DFT results

Formula, Space group, Theory, Result
AuPt, "R3̄m, No. 166", r²SCAN, lattice parameter along the a axis 2.831 Å; c-axis lattice parameter 14.12 Å; density 19.92 g cm⁻³; nearest-neighbor distance averaged over all atoms 2.831 Å; min. NN distance for Au 2.831 Å
NbScBa₂O₆, "P4/mmm, No. 123", r²SCAN, lattice parameter along the a axis 4.116 Å; c-axis lattice parameter 8.305 Å; density 6.001 g cm⁻³; nearest-neighbor distance averaged over all atoms 2.173 Å